Simulation summary

Calculations on neutral gold on the yttrium site (AuY) in YAu₆Al (C2/m) (32-atom supercell) with GGA-PBEsol yield a mean radial displacement of the defect's first coordination shell (positive outward) of -0.040 Å and a maximum displacement of a host atom from its unrelaxed position of 0.125 Å.
Calculations on neutral barium on the calcium site (BaCa) in BaCaZnIn (F-43m) (32-atom supercell) with r²SCAN yield a mean radial displacement of the defect's first coordination shell (positive outward) of 0.123 Å and a maximum displacement of a host atom from its unrelaxed position of 0.136 Å.
Calculations on neutral titanium on the zirconium site (TiZr) (8-fold site) in ordered Zr₀.₇₅Ti₀.₂₅O₂ (I-42m) (24-atom supercell) with r²SCAN yield a mean radial displacement of the defect's first coordination shell (positive outward) of -0.064 Å and a maximum displacement of a host atom from its unrelaxed position of 0.094 Å.
With r²SCAN, we obtain for a neutral sulfur vacancy (VS) (next to 1 Mg and 3 Zn) in ordered Mg₀.₁₂₅Cd₀.₁₂₅Zn₀.₇₅S (P-42m) (32-atom supercell) a mean radial displacement of the defect's first coordination shell (positive outward) of -0.190 Å and a maximum displacement of a host atom from its unrelaxed position of 0.694 Å.